Simulation summary

Formula	Space group	System	Method	Remark	Result
nickeline (NiAs)	P63/mmc	-1.5% biaxial strain in the (10-10) plane	r²SCAN	-	density of states N(E) averaged over approximately E$_F$ ± 0.2 eV 0.490 states/eV per atom; mean Fermi speed 5.959 10⁵ m/s; ΔE vs. the undeformed cell 3.895 meV/atom; average of the two in-plane principal stresses (tension taken as positive) -2.975 GPa
trigonal ordered Cs$_{0.5}$Na$_{0.5}$CdSb	P$\bar{3}$m1, #164	-	GGA-PBEsol	-	theoretical E$_{gap}$ 0.0 eV
tetragonal SrCaFeGeO$_6$	P4$_2$/mmc, #131	-	r²SCAN	-	average volume per atom 11 Å³/atom
Mn5Ni	P-62m	-	GGA-PBEsol	-	density of states N(E) averaged over approximately E$_F$ ± 0.2 eV 1.280 states/eV per atom
Ir5Ni	Cmmm	-	SevenNet-l3i5 (machine-learned potential)	without LO-TO splitting	highest Γ-point phonon frequency 208 cm^-1
rhombohedral MnFe$_3$Ni$_3$	R3m, #160	-	r²SCAN	doubtful	average volume per atom 12 Å³/atom
monoclinic C$_4$MnNS$_5$	C2/c, #15	under 2 GPa pressure	DFT-LDA	-	direction-averaged hole mass m$_h$ (harmonic mean) 1.185 m_0
trigonal ordered WS$_{0.5}$SeTe$_{0.5}$	P3m1, #156	(0001) biaxial strain, ε = -0.8%	SevenNet-0+D3(BJ) (machine-learned potential)	-	average volume per atom 20 Å³/atom
tetragonal Ti$_2$Ag$_5$	I4/mmm, #139	-	PET-OMat-S (machine-learned potential)	-	lowest optical phonon frequency at Γ (imaginary shown as negative) 52.16 cm^-1
Zr3PtNiCuAl3	P-6	-	GGA-PBEsol	-	density of states N(E) averaged over approximately E$_F$ ± 0.2 eV 0.521 states/eV per atom; Voigt–Reuss–Hill shear modulus 65.31 GPa; Hill Young's modulus E$_H$ 170.9 GPa; C$_{11}$ 228.9 GPa; C$_{12}$ 84.92 GPa; C$_{13}$ 132.1 GPa
Hf3ZrSe7Te	P3m1	-	rev-vdW-DF2	-	density of states N(E) averaged over approximately E$_F$ ± 0.4 eV 0.187 states/eV per atom
cubic TiAg	Fd$\bar{3}$m, #227	-	AM05	doubtful: it includes the strain energy of another functional's geometry	E − E(R$\bar{3}$m ordering) 124.7 meV/atom
tetragonal W$_4$NbMo$_5$	P4/mmm, #123	-	r2SCAN-L	doubtful	density of states N(E) averaged over approximately E$_F$ ± 0.2 eV 0.601 states/eV per atom
TiSn2Pt2Se10	C2/m	-	r2SCAN+D3(BJ)	-	min. Ti–1NN distance 2.589 Å; longest Ti–neighbour distance in the first coordination sphere 2.595 Å
HgCdSTe	R3m	-	GGA-PBEsol	-	average volume per atom 30 Å³/atom
hexagonal Ni$_7$Si	P$\bar{6}$m2, #187	-	HISS	doubtful: the cell isn't fully relaxed	average volume per atom 11 Å³/atom